Simulation summary

crystal & space group & method & conduction-band effective mass [mₑ] \\
\hline
cubic SrCaTiZrO$_{6}$ & F$\bar{4}$3m & TPSS & 0.61 \\